[DFT-PBEsol] Sc4SeS3 in Cmmm, Br substituting for S (site 1 of 2), 1 in 12: energy of substitution = 2.67 eV
[PET-OMAD-S (machine-learned potential)] Cd4CaSr3P6 in Cm: polycrystalline transverse sound velocity = 2.629 km/s, θD from elastic constants = 304.9 K
[DFT (r2SCAN)] W4V5 in I4/mmm: mass per unit volume = 12.65 g/cm³, average nearest-neighbor distance ⟨dNN⟩ = 2.641 angstrom, a-axis lattice constant = 9.193 angstrom, unit-cell parameter c = 3.075 angstrom, average distance between V and its 14 nearest neighbours = 2.829 angstrom
[DFT (r2SCAN)] PbBa7Si4O16 in Pm: formation energy per atom = -3.14 eV/atom